First-principles data

Mg₂Cd₅S₅Se₂ (space group Cm, #8) was studied in r2SCAN, where its electron effective mass m* equals 0.18 m_0.
ScRu₂P₂ (space group I4/mmm, #139) was studied in r2SCAN, where its density of states within about 0.2 eV of the Fermi energy equals 0.373 states/eV per atom.
Within r2SCAN, Cd3HgSeS3 (space group Ima2) is found to have a calculated band-gap energy of 0.83 eV.
Within HSE06+D3(BJ), C₄H₁₂Br₆O₄Ta₂ (space group P1̄, #2) (at 1 gigapascals) is found to have a lowest q = 0 optical phonon frequency ν_opt (minus sign if imaginary) of 31.90 cm^-1.
Within GFN1-xTB (tight binding), Al₅P₂As₂Sb (space group C2, #5) is found to have a volume per atom of 22.0 Å^3/atom.
Within r2SCAN, Nb₆Mo₅Pt (space group Immm, #71) is found to have a formation energy per atom of -0.24 eV/atom.
LaBiCu2O4 (space group P-3m1) was studied in SevenNet-l3i5 (machine-learned potential), where its bulk modulus K equals 107 GPa.
C6H6Se4 (space group P21) (at 1 GPa) was studied in DD-r2SCANH+SOC, where its calculated band-gap energy equals 2.05 eV.